Computed values

Crystal, Symmetry, Case, Method, Frequency ω at which the normalized cumulative κL reaches 50% [cm-1], Frequency ω at which the normalized cumulative κL reaches 90% [cm-1]
Sr3SmRhO6, R-3c, at 300 kelvin, r2SCAN, 65, 169
Ba2ScGaSe5, Cmc21, at 300 K, r2SCAN+rVV10, 38, 105
Ba3GaS4Br, Pnma, at 300 K, r2SCAN+rVV10, 33, 90
VO2, C2/c, at 600 kelvin, r2SCAN+U, 99, 271